* Y₃MgSn₂ (P3̄m1): r²SCAN largest atomic moment 0.33 μB, magnetisation 0.00 T, size of the spin polarisation at Fermi level 0.00 %, lead of parallel spins over the best other order -16 meV per magnetic atom
* Cu₂MoO₅ (C2/m): r²SCAN largest atomic moment 0.63 μB, magnetisation 0.00 T, lead of parallel spins over the best other order -13.2 meV per magnetic atom